Simulation summary

We ran HSE06 on r2SCAN+rVV10 geometries on cation-anion co-doped bulk Al0.75Sc0.25N in the graphite-like hexagonal phase (sheets held planar, Mg replacing 2.08% of cations and O replacing 2.08% of anions) (0 GPa, Al35Sc12MgN47O quasirandom supercell, single configuration) (remark: this method missed its lab check) and found that its calculated band gap (counting any defect levels) is 3.04 eV.
When a Ta dopant on a Cd site in wurtzite cadmium sulfide [P63mc] is calculated with DD-RSH-CAM, the zero phonon line (electron capture at charge +3) is 1.58 eV, the relaxation energy (electron capture at charge +3) is 0.38 eV, the mean phonon energy (electron capture at charge +3) is 38 meV, the lower bound on the Huang Rhys factor (electron capture at charge +3) is 10.0, the classical barrier to nonradiative capture (electron capture at charge +3) is 0.93 eV and the emission peak if radiative (electron capture at charge +3) is 1.19 eV.
We ran GGA-PBEsol on GaN in the wurtzite structure ((0001) film, -2% biaxial strain, single-domain) (remark: not checked against measurements) and found that its elastic constant C11 is 377 GPa, its elastic constant C12 is 158 GPa, its elastic constant C13 is 102 GPa, its elastic constant C33 is 425 GPa and its elastic constant C44 is 88 GPa.
When the reaction Ge2H6(g) + H* → GeH3* + GeH4(g) (exchange with a surface group; the molecule's Ge atom gives one of its own H atoms to the leaving group, and takes the surface's) at a surface Si atom on H-terminated Si(001)-(2×1) under +3.0% in-plane strain (slab model with a 2.51 nm² lateral cell) is calculated with transition-state theory on HSE06-D3(BJ)//r2SCAN+rVV10 (remark: not checked against measurements), the log10 of the rate of crossing the barrier in s⁻¹ (from the gas at 1 Torr, per free site, 400 °C) is -5.8, the log10 of the rate of crossing the barrier in s⁻¹ (from the gas at 1 Torr, per free site, 600 °C) is -3.6, the log10 of the rate of crossing the barrier in s⁻¹ (from the gas at 1 Torr, per free site, 800 °C) is -2.3, the log10 of the rate of crossing the barrier in s⁻¹ (from the gas at 1 Torr, per free site, 1000 °C) is -1.3, the log10 of the rate constant of crossing the barrier in s⁻¹ (from the adsorbed state, 400 °C) is 1.2 and the log10 of the rate constant of crossing the barrier in s⁻¹ (from the adsorbed state, 600 °C) is 4.1.
When a free-standing (01-11) film of 3 cation layers cut from hexagonal (P-3m1) La2O3 (indices defined for lattice constants 3.9, 3.9, 6.1 Å, nothing adsorbed) is calculated with r2SCAN+rVV10 (remark: not checked against measurements; the k-mesh can miss a band edge), the electron affinity (from the bulk band edge, mean of both faces) is 0.76 eV.
When orthorhombic intermetallic Zr3Rh5 [Cmcm] (r²SCAN geometry, b < c < a setting) is calculated with HSE06 + Boltzmann transport with a constant mean free path (remark: the same calculation in r2SCAN missed its lab check; a component's sign depends on the scattering that is assumed), the ordinary weak-field Hall coefficient at 295 K (negative if electron-like) (field along a) is 0.755 ×10⁻¹⁰ m³/C, the ordinary weak-field Hall coefficient at 295 K (negative if electron-like) (field along b) is 0.127 ×10⁻¹⁰ m³/C, the ordinary weak-field Hall coefficient at 295 K (negative if electron-like) (field along c) is 2.74 ×10⁻¹⁰ m³/C and the ordinary weak-field Hall coefficient at 295 K (negative if electron-like) (averaged over directions) is 1.21 ×10⁻¹⁰ m³/C.
We ran r2SCAN+rVV10//rev-vdW-DF2 on SiClF2 on the Mo/Si-terminated (110) surface of tetragonal MoSi2 (remark: the same calculation in rev-vdW-DF2 missed its lab check) and found that its formation energy (against HF(g), SiH4(g), HCl(g) and H2(g)) is -4.85 eV.
We ran B2GP-PLYP-D3(BJ)//ωB97X-D3(BJ) on the gas-phase ion-pair formation e⁻ + GaH(NMe2)2 → GaH(NMe2)⁺ + NMe2⁻ + e⁻ (remark: not checked against measurements) and found that its thermochemical threshold energy at 0 K is 9.28 eV.
We ran r²SCAN on As substituting for Si at the coincidence interface of C54 TiSi2(001) with Ta-terminated WC-type TaN(0001) (interfacial area of 1.38 nm² per solute, 7:19 surface-cell matching, rotated 4.2°, strains of -1.2% and -1.8% applied to TaN, a the shortest and c the longest lattice axis) (remark: this method missed its lab check; an idealized interface, with no sites tried inside the TaN; the host has moments that may be an artifact; the conductor would break within itself first) and found that its Rice-Wang change in the work of separation per solute atom (negative if embrittling) (solute on the TaN fracture surface) is -1.58 eV and its change in the work of separation per area (solute on the TaN fracture surface) is -0.18 J/m².
When fcc Al(111) with an ordered adlayer of one H atom per primitive surface cell (primitive surface cell) is calculated with PBEsol + Boltzmann transport (remark: the same calculation in r2SCAN missed its lab check; the layer's order was imposed; the layer has no moiré or disorder to scatter from), the diffuseness 1 - p of electron scattering (share of drift momentum lost, 0 if specular) is 1.055 and the added resistivity times thickness per surface of a thick film is 9.42 μΩ cm nm.
When the etch step (*NH)2(*O)SiF + HF(g) → (*NH)2SiF2 + *OH (HF breaking the Si-O back bond) on Si2N2O (amorphous, surface groups per nm²: 1.7 NH2, 3.4 OH, 3.4 NH) (1.18 nm² cell, at the silicon atom that initially has bonds of 1.59 Å to fluorine, 1.64 Å to oxygen and 1.69 and 1.71 Å to nitrogen and loses the 1.64 Å bond) is calculated with rev-vdW-DF2//r2SCAN+rVV10 (remark: r2SCAN+rVV10 missed its lab check on barriers; its edge-sharing tetrahedra may be unusually reactive; one patch of a glass that a learned potential made; one site of one small amorphous model; the surface is metastable, as it has a lower form), the activation barrier (from the adsorbed state) is 1.28 eV, the transition-state energy (relative to the separated reactants) is 0.86 eV and the reverse barrier is 1.49 eV.
We ran r2SCAN+rVV10//rev-vdW-DF2 on the bond scission of adsorbed CCCCC that gives CCC* and C2* on Si-terminated WSi2(112) with the tetragonal crystal structure (remark: not checked against measurements; the surface itself rearranges) and found that its reaction energy (each species adsorbed separately) is 0.73 eV.
We ran PBEsol (partly with r2SCAN force constants) + T-matrix and Boltzmann transport on Mn on Si's site in zinc-blende GeSi [F-43m] (ordered model, neutral, 3 unpaired electrons, 1e20 defects/cm³, 300 K, relaxation-time approximation) (remark: the same calculation in r2SCAN missed its lab check; leaves out scattering by the defect's spin or reorientation; rough, as its electronic state depends on the k-points; the real, disordered material conducts heat much less well) and found that its phonon frequency (below which 50% of the heat is carried) is 2.4 THz and its phonon mean free path (below which 50% of the heat is carried) is 92 nm.
We ran r2SCAN+rVV10 on the reaction Si-O + HF → Si-F + H-O of one molecule with one Si-O bond in amorphous Al2SiO5 (at one 1.57 Å bond picked for a low transition state, with the attacked Si bonded to 4 O, and the leaving O to 1 Si and 1 Al at an angle of 121° to the bond, in the product) (remark: a learned potential made the glass; other bonds change too; the attacked bond doesn't fully break) and found that its Bader charge of the attacked Si is 3.27 e, its Bader charge of the leaving O is -1.47 e, its Bader charge of the molecule's F is -0.89 e and its Bader charge of the transferred H is 0.65 e.
When O-vacancy defect in an a-Ga-Zn-O film composition of Ga:Zn = 1:1 (atomic) (independent structural model 3 with 162 atoms) is calculated with HISS + transition-state theory with r2SCAN prefactors (remark: a learned potential made the glass; not checked against measurements), the log10 of the defect's diffusivity in cm²/s (at 100 °C, Fermi level at the conduction band minimum, with trapping at charge 0) is -37.3, the log10 of the defect's diffusivity in cm²/s (at 200 °C, Fermi level at the conduction band minimum, with trapping at charge 0) is -29.2, the log10 of the defect's diffusivity in cm²/s (at 300 °C, Fermi level at the conduction band minimum, with trapping at charge 0) is -24.0 and the log10 of the defect's diffusivity in cm²/s (at 400 °C, Fermi level at the conduction band minimum, with trapping at charge 0) is -20.4.
We ran rev-vdW-DF2 on gaseous Ag(C10H22O5)(hfac) (C10H22O5 has SMILES COCCOCCOCCOCCOC) (from the crystal with space group P21/c, 4 formula units per primitive cell) and found that its dipole moment is 7.80 D and its mean Ag-O bond length is 2.499 Å.
We ran HSE06 on one N atom replacing one O atom in amorphous In-Ga-Zn oxide (In:Ga:Zn atomic ratio 3:2:1) (where the host O had bonds of 1.84 Å to Ga and 2.08 and 2.11 Å to In, Fermi level at the bottom of the conduction band, with respect to 1/2 N2 and 1/2 O2) (remark: a learned potential made the glass; not checked against measurements, and a related check on crystals missed; one site in one model) and found that its formation energy (charge +1) is 5.13 eV and its formation energy (charge -1) is 4.41 eV.
When SiH3Cl adsorbed on Ni/Si-terminated NiSi(111) precovered with 2.6 Si per nm² (1.16 nm² cell) is calculated with rev-vdW-DF2 (remark: this method missed its lab check on clean surfaces), the adsorption energy (negative if bound) is -0.33 eV and the change in adsorption energy from the clean surface (positive if weaker) is 0.02 eV.
We ran RPBE on r2SCAN geometries on vacancy-assisted Cu migration in cubic titanium carbide [Fm-3m] (substitutional on the Ti site, paired with V_Ti) (remark: not checked against measurements; a lower path may be missing; activation energies built on it missed their lab check) and found that its migration barrier (along [111]) is 3.91 eV, its upper bound on the migration barrier (in all three dimensions) is 3.91 eV and its top of the highest hop in which the guest moves (above the lowest guest-vacancy pair) is 2.33 eV.
When Al on Si's site next to interstitial O in β-Si3N4 [P63/m] (charge 0, spin 1/2, about C1 symmetry, nucleus: Al with 4 N at 1.80 to 1.99 Å and 1 O at 1.99 Å, part of the defect, 1.99 Å from the atom with the most spin) is calculated with r2SCAN on HSE06 geometries, the quadrupole coupling eQVzz/h of ²⁷Al is 17.0 MHz and the net spin on the atom (in its Voronoi cell) is -0.003 electrons.
We ran ωB97X-D3(BJ) on gaseous SiCpH⁺ (doublet, cation of: (cyclopentadienyl)hydridosilicon) and found that its shortest Si-C distance (center to ligand) is 2.068 Å, its longest Si-C distance (center to ligand) is 2.259 Å, its Si-H distance (center to ligand) is 1.524 Å and its Cp-Si-H angle is 132 degrees.
When the dissociation step *CHCHC → *CHC + *CH on the (0001) facet of Ru is calculated with harmonic transition-state theory on rev-vdW-DF2 (remark: this method missed its lab check on barriers), the log10 of the forward rate constant in s⁻¹ (200 °C) is 4.6, the log10 of the forward rate constant in s⁻¹ (300 °C) is 6.2, the log10 of the forward rate constant in s⁻¹ (400 °C) is 7.3 and the log10 of the backward rate constant in s⁻¹ (300 °C, per site at unit coverages) is 2.5.
We ran r2SCAN ΔSCF on r2SCAN+rVV10 geometries on a C atom (in C9H24N3Zr; bonded to 2 H, N and C; C-N 1.47 Å, C-C 1.53 Å) of reacted Zr(NEtMe)4 (split into C9H24N3Zr (on O and Si) and C3H8N (on Si)) on dehydrated amorphous SiO2 with strained, exposed Si sites and 1.4 free OH/nm² (areal coverage of 0.69 per square nanometer) (remark: not checked against measurements; one small patch, and a learned potential made the glass; the surface is metastable, as it has a lower form; other products may be lower) and found that its core-level C 1s binding-energy shift (relative to C bonded to 2 H, N and C in gaseous Zr(NEtMe)4) is -0.43 eV, its initial-state part of the C 1s shift (relative to C bonded to 2 H, N and C in gaseous Zr(NEtMe)4) is 0.25 eV and its final-state (screening) part of the C 1s shift (relative to C bonded to 2 H, N and C in gaseous Zr(NEtMe)4) is -0.68 eV.
We ran LC-ωPBE-D3(BJ)/SMD//B3LYP-D4 on the HF + Ti(OH)3(NH2) reaction yielding NH3 + TiF(OH)3 in water (1 M undissociated species in pure water, implicit solvent only) (remark: checked against only a few measurements; the continuum hydrates HF too weakly) and found that its Gibbs energy of reaction at 25 °C is -60.3 kJ/mol.
We ran optB88-vdW//r2SCAN+rVV10 on a full inhibitor layer of thiophene (bound by thiophene → C4H4S*) on clean Mo(110) surface (in-plane cell area 1.54 nm², areal density of 2.6 molecules/nm²) (remark: r2SCAN+rVV10 missed its lab check on layers' densities and losses; a denser layer of further products may form) and found that its mean reaction energy per molecule is -3.90 eV and its reaction energy of putting back the most weakly held molecule is -3.90 eV.
We ran PBEsol ΔSCF on r2SCAN+rVV10 geometries on a Ru atom (bonded to 10 C) of intact adsorbed RuCp2 on clean RuAl(110) surface (areal coverage of 1.00 per square nanometer) (remark: its lab check passed, but had no case like this; at best metastable, as a reacted form is lower; a charge-transfer final state, so the main line may lie higher; less sure for a transition metal in a compound) and found that its core-level Ru 3d5/2 binding-energy shift (relative to the substrate's own line) is 1.65 eV.
We ran r2SCAN+SOC on WC-type zirconium monotelluride (r2SCAN lattice parameters and atomic positions) (remark: its Fermi surface is small, so slight doping could change this greatly) and found that its product ρλ of resistivity and mean free path (constant mean free path, along a) is 208 ×10⁻¹⁶ Ω m², its product ρλ of resistivity and mean free path (constant mean free path, along c) is 137 ×10⁻¹⁶ Ω m² and its product ρλ of resistivity and mean free path (constant mean free path, from the conductivity's mean over directions) is 177 ×10⁻¹⁶ Ω m².
We ran scalar-relativistic r2SCAN on the Sc + Fe system (two neutral atoms in free space) (lowest electronic state found, interaction energy divided by the bare nuclear Coulomb repulsion) (remark: not checked against measurements) and found that its screening function (0.2 Å apart) is 0.260, its screening function (0.25 Å apart) is 0.201, its screening function (0.3 Å apart) is 0.155, its screening function (0.35 Å apart) is 0.121, its screening function (0.4 Å apart) is 0.0965 and its screening function (0.45 Å apart) is 0.0789.
When interstitial H in Co [P63/mmc] (ferromagnetic, under 1 bar of H2, if no compound forms) is calculated with RPBE, the log10 of the solubility in H atoms per host atom (100 °C) is -6.2, the log10 of the solubility in H atoms per host atom (400 °C) is -4.9 and the log10 of the solubility in H atoms per host atom (800 °C) is -4.3.
We ran PBE0-D3(BJ) on the gas-phase reaction BH2(iBu) → BH3 + Me2C=CH2 (remark: not checked against measurements) and found that its reaction enthalpy at 298 K is 134.2 kJ/mol and its reaction entropy at 298 K and 1 bar is 136 J/(mol K).
When the band of the Al-O stretch of OH bonded to two Al (mixed with the motion of the slab's own bonds; one mode per cell) at the reacting site after the step O-H* + SiMe3Cl → O-SiMe3* + HCl on (0001)-oriented α-Al2O3 with a hydroxylated surface (15.3 bridging OH sites/nm²) (computational cell 1.4 nm² in area) is calculated with GGA-PBEsol (remark: the product may have lower forms), the mean length of the stretching bonds is 1.815 Å.
We ran HSE06 on r2SCAN geometries on an In atom (neighbours O at 2.02, 2.03, 2.08, 2.29 and 2.44 Å; nearest metal In at 3.17 Å; 4.91 Å from the defect) at an O vacancy (charge +1; the missing O was bonded to 2 In, 1 Ga and 1 Zn; nearest metals In at 1.9 Å, Zn at 2.3 Å, In at 2.8 Å, Ga at 3.3 Å and Ga at 3.4 Å) in InGaZnO4 (amorphous, quench rate = 270 K/ps) (remark: not checked against measurements; a learned potential made the glass; it may ionize in a larger cell; this method's Ga and In couplings were 30 to 70% too small in two measured radicals; the isotropic part lacks core polarization; this form is never the stable one in HSE06) and found that its isotropic ¹¹⁵In hyperfine coupling is 138 MHz, its principal ¹¹⁵In hyperfine value (smallest in size) is 135 MHz, its principal ¹¹⁵In hyperfine value (middle in size) is 135 MHz and its principal ¹¹⁵In hyperfine value (largest in size) is 143 MHz.